Task: estimate the PBE result for HfTiSi2C4 [No. 156] (under biaxial strain of -1.5% in the (0001) plane).
Answer: strain energy 7.051 meV/atom and mean in-plane stress (negative in compression) -5.791 GPa

Q: What does MACE-MPA-0 (machine-learned potential) give for a sheet of In2Ga4Se3S3 (+6% uniaxial strain along a shortest lattice vector, other dimensions held)?
A: The strain energy is 21.36 meV/atom and the in-plane uniaxial stress (+ tensile, − compressive) is 3.309 N/m.

Q: What does PBEsol give for zinc-blende HgSe [F-43m] (-2.4% biaxial strain in the (111) plane)?
A: The strain energy is 8.897 meV/atom and the mean in-plane stress (negative in compression) is -2.001 GPa.

Task: estimate the CHGNet 0.3.0 (machine-learned potential) result for Ti2CN [No. 166] (under biaxial strain of -1% in the (0001) plane).
Answer: strain energy 2.220 meV/atom and mean in-plane stress (negative in compression) -3.590 GPa